r²SCAN run on pyrochlore Lu2Ge2O7 [Fd-3m], at 300 K finished: lattice thermal conductivity (kL) = 4.4 W/m·K, phonon thermal conductivity of the isotopically pure crystal = 4.4 W/m·K, lattice thermal conductivity including grain-boundary scattering (100 nm grains) = 3.0 W/m·K, lattice contribution to the thermal diffusivity = 1.5 mm²/s, isochoric volumetric heat capacity = 2.85 MJ/(m³ K), anharmonic linewidth/frequency (heat-capacity-weighted, %) = 2.7
r²SCAN+SOC run on BiCdSe2I [C2/m] (remark: The undoped crystal's own electrons and holes change the coefficient by 10 μV/K or more up to 10¹⁸ per cm³ at 900 K, and the second set's often at heavier doping and lower temperature too. Those values hang on the gap, and on giving electrons and holes the same relaxation time. r2SCAN usually makes a gap too narrow. HSE06 gives these bands a gap of 1.58 eV) finished: electrical conductivity per relaxation time σ/τ of the undoped material at 600 K = 4e-05 ×10¹⁸ per Ω m s, electrical conductivity per relaxation time σ/τ of the undoped material at 900 K = 0.0046 ×10¹⁸ per Ω m s
r²SCAN+U and HSE06 run on Mn2ZrF8 [I-4] finished: ε_inf = 2.44, lattice contribution to the permittivity ε_latt = 9.91, n = 1.56, birefringence = 0.006, below-bandgap Fresnel reflectance = 0.048, electronic dipole polarizability = 10.5 Å³ per formula unit
HSE06+SOC run on YCu2InO4 [P-3m1], electrons as charge carriers finished: maximum S²σ/τ at 300 K = 3.9 ×10¹⁰ W/(m K² s), maximum S²σ/τ at 600 K = 9.3 ×10¹⁰ W/(m K² s), maximum S²σ/τ at 900 K = 14 ×10¹⁰ W/(m K² s)
r²SCAN run on potassium orthogermanate (K4GeO4) [P-1], at 300 kelvin finished: 50% thermal conductivity accumulation frequency at 100 nm grain size = 49 cm^-1, 90% thermal conductivity accumulation frequency at 100 nm grain size = 183 cm^-1
r²SCAN+rVV10 run on Ba2ZnSnS5 [Cmc2_1], at 300 kelvin finished: lattice thermal conductivity κL in the a direction = 2.3 W/m·K, phonon thermal conductivity along b = 0.95 W/m·K, c-axis lattice thermal conductivity = 1.3 W/m·K
HSE run on CaMn(BO3)2 [R-3] finished: ε_inf = 4.01, n = 2.00, birefringence = 0.310, below-bandgap Fresnel reflectance = 0.112, electronic dipole polarizability = 12.0 Å³ per formula unit
r²SCAN+U run on AgMgNiF6 [C2/c], at 300 K finished: median free path ℓ of the phonons that carry heat = 17 nm, median heat-carrier speed = 2.3 km s⁻¹, κ-weighted median phonon relaxation time = 7.5 ps
HSE06+SOC run on Ca3PbH2 [Cmcm] finished: intrinsic c-axis conductivity per unit relaxation time (σc/τ) at T = 300 K = 0.013 ×10¹⁸ per Ω m s, intrinsic c-axis conductivity per unit relaxation time (σc/τ) at T = 600 K = 0.43 ×10¹⁸ per Ω m s, intrinsic c-axis conductivity per unit relaxation time (σc/τ) at T = 900 K = 1.9 ×10¹⁸ per Ω m s
r²SCAN+U run on MgFeP2O7 [P-1] finished: highest lattice vibrational frequency = 1252 cm^-1, highest zone-center longitudinal optical phonon frequency = 1251 cm^-1, DOS-weighted average phonon frequency ωav = 500 cm^-1, ΘD from the first moment of the phonon DOS = 959 K, largest phonon band gap = 190 cm^-1, vibrational energy at 0 K = 92.9 meV per atom
HSE06+SOC run on potassium aluminum molybdate (KAlMo2O8) [P-3m1], p-type conduction finished: Seebeck coefficient at 600 K and a carrier concentration of 1e+18 cm⁻³ = 766 uV/K, Seebeck coefficient at 600 K and a carrier concentration of 1e+19 cm⁻³ = 567 uV/K, Seebeck coefficient at 600 K and a carrier concentration of 1e+20 cm⁻³ = 371 uV/K, Seebeck coefficient at 600 K and a carrier concentration of 1e+21 cm⁻³ = 188 uV/K
HSE run on La3Au3Bi4 [I-43d], Au 4f7/2 core electrons finished: binding energy relative to the valence band maximum = 83.54 eV